Computed values

the aqueous cleavage of the Si-N bond of Si(NHSiH3)2F-NHSiH3 (a cluster model of silicon nitride) by acetic acid, 3 further explicit waters, etchant at 1 mol/L, associative path by LC-ωPBE-D3(BJ)/SMD//B3LYP-D4 (remark: this method missed its lab check) => ΔG of the reactant complex vs. separated reactants (25 °C) 27.0 kJ/mol, Gibbs free energy of the first transition state (Si-O bond formation) relative to the separated reactants at 25 °C 55.7 kJ/mol, ΔG of the adduct intermediate with respect to the separate reactants at 25 °C 23.4 kJ/mol, Gibbs free energy of TS2 (Si–N bond cleavage) relative to the separated reactants at 25 °C 46.5 kJ/mol, ΔG(separated reactants → product complex) at 25 °C -6.1 kJ/mol
h-boron nitride (P63/mmc), complex formed by a B-on-N antisite and substitutional Si on the B site, at the measured lattice, charge -1, atom: N with 2 B at 1.42 to 1.44 Å and 1 Si at 1.69 Å, 1.7 Å from the defect by r²SCAN => ground-state Bader charge of N -2.27 e, shift in the QTAIM atomic charge of N from its value in the defect-free crystal -0.05 e
CF2 on unpassivated Si(111) (2×2) with adatoms and rest atoms, coverage 0.65 per nm², reacted: split into CF (on Si) and F (on Si), 1 C-F bond opened by HSE06-D3//r²SCAN+rVV10 (remark: the same calculation in r2SCAN+rVV10 missed its lab check; other products may be lower) => adsorption energy with surface reaction, referenced to the gas-phase molecule (exothermic negative) -3.80 eV
am-InGaZnO4, In atom (bonded to 6 O; 3.70 Å from the defect) at an O vacancy holding one H (charge -1; as H on metal; the missing O was bonded to 2 In and 2 Zn; nearest metals Zn at 1.8 Å, Zn at 2.0 Å, In at 2.1 Å, In at 2.6 Å and Zn at 3.8 Å) by LAK on r²SCAN geometries (remark: such values missed their lab check, which had only other elements; a learned potential made the glass; it may ionize in a larger cell; metals trap two of the electrons, and in HSE06 such forms are almost never as stable as charge +1) => indium-115 quadrupolar coupling C_Q -94 MHz
HZO (Pc), complex formed by substitutional N on the O site and substitutional N on the O site, polar orthorhombic phase, Hf and Zr in alternate (001) planes, charge -1, spin 1/2, on the O site with 2 Hf and 1 Zr at a mean 2.11 Å and the O site with 2 Hf and 2 Zr at a mean 2.19 Å, about C1 symmetry, nucleus: Zr with 5 O at 2.06 to 2.29 Å and 2 N at 2.09 to 2.21 Å, 2.21 Å from the atom with the most spin by HSE (remark: this charge is never the stable one; the sign means little, as η is near 1) => quadrupole interaction constant eQV_zz/h for zirconium-91 23.5 MHz, electric field gradient asymmetry parameter 0.93
diffusion of the pair of substitutional Al and a vacancy on Si sites along the (103)[010] symmetric tilt grain boundary in C11b WSi2 by GGA-PBEsol (remark: not checked against measurements) => point-defect segregation energy from bulk WSi2 (negative if exothermic) -1.36 eV
Ta2AlC (P63/mmc), Cl trapped at a vacancy of C, Cl next to 6 Ta and 6 C, including the vacancy's formation, Cl taken from HCl with release of H2, removed C referred to the pure element by PBEsol on rescaled r²SCAN geometries (remark: not checked against measurements; a site further from the vacancy may bind it more) => heat of solution without zero-point correction 5.92 eV, heat of solution with the ZPE correction calculated in r2SCAN 5.94 eV
bare Cu(111), ordered monolayer of the alcohol C10H5F17O (R-OH → RO* + ½ H2, R = 1H,1H,2H,2H-perfluorodecyl), 2.6 molecules per nm², 1 per cell by optB88-vdW on rev-vdW-DF2 geometries (remark: this kind of calculation missed its lab check; such changes were mostly too negative; noisy by about 0.05 eV) => Φ_coated − Φ_uncoated 0.19 eV
wurtzite-type AlN with gallium substituted on 4.17% and gadolinium on 4.17% of the cation sites, fully relaxed, one Al44Ga2Gd2N48 SQS, uniform switching through the layered hexagonal (P6_3/mmc) structure by HSE06 on r²SCAN+rVV10 geometries (remark: 4f levels left out) => calculated E_gap (at the transition state) 4.17 eV
bromellite (beryllium oxide), Be vacancy, in the q = -2 charge state by PBEsol (partly with r²SCAN force constants) + T-matrix (remark: not checked against measurements; the defect's scattering is probably a little low; a charged defect's resonance can depend on the cell's size; a lower structure may have been missed; this charge state may not be the stable one) => lowest resonance frequency in phonon scattering from the phase shifts, including broad resonances 9.2 THz
Al(N(CH3)2)2(Me-amd) adsorbed on Al/Cu-terminated θ-CuAl2(101), Me-amd: N,N'-dimethylacetamidinate by rev-vdW-DF2 (remark: this method missed its lab check) => E_ads (negative if bound) -2.24 eV, formation energy relative to Al(s), CH4(g), NH3(g) and H2(g) 4.47 eV
rutile germanium dioxide (P42/mnm), substitutional Os on the Ge site, net magnetization 2 μB (q = 0), 1 μB (q = -1) by DD-r²SCAN (remark: such values missed their lab check) => emission FWHM at 0 K for hole capture in charge state -1 0.60 eV
4H-SiC (P63mc), S on C's site next to Ti on Si's site, 4H polytype, charge 0, spin 1, on the quasi-cubic site of C and the quasi-cubic site of Si, about C3v symmetry, nucleus: Ti with 4 C at 2.05 to 2.50 Å and 1 S at 2.31 Å, part of the defect and with the most spin by DD-PBE0 on HSE06 geometries (remark: transition-metal guests' couplings missed their lab check; much of the isotropic part may be the PAW potential's error; the orbital term is left out, and may be large) => ⁴⁷Ti isotropic hyperfine coupling constant 21.9 MHz
aqueous-phase rupture of the Si–O linkage by the HF/H3O⁺ pair in titanium silicate modeled as the cluster Si(OH)3-OTi(OH)3, associative reaction path, 1 M etchant as a preformed complex, 3 added explicit waters by LC-ωPBE-D3(BJ)/SMD//B3LYP-D4 (remark: this method missed its lab check; includes the metal's uptake of water; the metal may hold too few waters; forms with a further bridge, which can be much lower, were left out) => ΔG of the reactant complex vs. separated reactants (25 °C) -20.7 kJ/mol, Gibbs energy of activation for TS1 measured from the separated reactants (Si-F formation and H transfer, 25 °C) 13.1 kJ/mol, ΔG of the adduct intermediate with respect to the separate reactants at 25 °C -24.8 kJ/mol, Gibbs free energy of TS2 (Si–O bond cleavage) relative to the separated reactants at 25 °C -0.2 kJ/mol, ΔG(separated reactants → product complex) at 25 °C -18.4 kJ/mol
aqueous conversion of [VO(C6H4O2)(OH)2(H2O)]⁻ (distorted octahedral, singlet, ligand bound by 2 phenolic O) to [VO2(C6H5O2)(OH)]⁻ (tetrahedral, singlet, ligand bound by 1 phenolic O, protonated at phenolic O), balanced by liquid water; ligand, in any protonation state: catecholate by PBE0-D3(BJ)/SMD//B3LYP-D4 with no outer waters (remark: not checked against measurements) => ΔG⦵ at 25 °C -21.5 kJ/mol
tetragonal ditungsten nitride (I41/amd), unsupported 0.43-nm-thick nanosheet with (100) faces, made, 2-layer slab at 300 K, current in the [010] direction by PBEsol + non-self-consistent spin-orbit coupling on rescaled r²SCAN geometries (remark: not checked against measurements) => ballistic-limit G/W 5.18 G₀/nm, ballistic conductance normalised to cross-sectional area 0.938 ×10¹⁵ S/m², ballistic conductance per area normalized to the bulk value 1.05, ratio of electrical conductivity to that of the bulk for a common constant relaxation time 0.983